First-principles data

At the ωB97M-V//ωB97X-D3(BJ) level, the dissociation of gaseous As(OH)2⁻ into As(OH) and OH⁻ (remark: not checked against measurements) shows a 0 K dissociation energy of 2.61 eV. At the ωB97M-V//ωB97X-D3(BJ) level, the gas-phase dissociation Ru(CO)(PMe3)⁺ → Ru(CO) + PMe3⁺ (remark: not checked against measurements) shows a 0 K dissociation energy of 3.67 eV. According to ωB97M-V//ωB97X-D3(BJ), the gas-phase dissociation LaMeCl2⁻ → LaMeCl⁻ + Cl (remark: not checked against measurements) has a 0 K dissociation energy of 5.44 eV. At the ωB97M-V//ωB97X-D3(BJ) level, the unimolecular decomposition PtOF⁻ → F + PtO⁻ in vacuum (remark: not checked against measurements; unsure, as CCSD(T) disagrees) shows a 0 K dissociation energy of 5.41 eV. At the ωB97M-V//ωB97X-D3(BJ) level, the gas-phase fragmentation of the Au(N2)⁻ anion to Au⁻ + N2 (remark: not checked against measurements; unsure, as CCSD(T) disagrees) shows a 0 K dissociation energy of 0.05 eV. According to ωB97M-V//ωB97X-D3(BJ), the gas-phase dissociation TaF2(OH)⁻ → TaF(OH) + F⁻ (remark: not checked against measurements; a ground state's spin is unsure) has a 0 K dissociation energy of 3.86 eV. At the ωB97M-V//ωB97X-D3(BJ) level, the reaction Hf(SH)3⁺(g) → Hf(SH)2(g) + SH⁺(g) (remark: not checked against measurements) shows a 0 K dissociation energy of 7.20 eV. At the ωB97M-V//ωB97X-D3(BJ) level, the gas-phase dissociation Ir(hfac)(CO)⁻ → Ir(hfac)⁻ + CO (hfac: hexafluoroacetylacetonato) (remark: not checked against measurements; spin-contaminated) shows a 0 K dissociation energy of 3.49 eV.